Calculations on V_O with added S near the a-Al2O3/a-In3GaZn2O8 interface (0.4 angstroms inside the Al2O3 (amorphous) from interface 1) with HISS (remark: one site in one model; a lower structure may be missing; the passivant doesn't stay bonded at the defect; its depth differs with its charge; not checked against measurements) yield a passivation reaction energy (negative if exothermic) exchanging atoms with orthorhombic S8 (Fermi level at mid-gap of amorphous In3GaZn2O8) of 0.42 eV and a passivation reaction energy (negative if exothermic) from H2S, releasing H2 (Fermi level at mid-gap of amorphous In3GaZn2O8) of 0.92 eV.